DFT results

Task: estimate the PBEsol ΔSCF on r2SCAN+rVV10 geometries result for a surface Ru atom (bonded to 9 Ru, and to C of the adsorbate; level with the adsorbate-free surface's top heavy atom; one of 3 alike) beside the adsorbed product of the step Ru(dmbd)(CO)3 → C9H9O3Ru* + H* (Ru(dmbd)(CO)3 dissociates at a C-H bond of one of the diene's methyls; dmbd = 2,3-dimethylbutadiene) on bare Ru(0001) (coverage 0.99 per nm²) (remark: its lab check passed, but had no case like this; the product may have lower forms).
Answer: binding energy E$_{b}$ of the ruthenium 3d5/2 level with respect to the Fermi energy after calibration to one experimental line 279.76 eV and ruthenium 3d5/2 core-electron binding energy shift (ΔCEBE) from the same level in the substrate -0.23 eV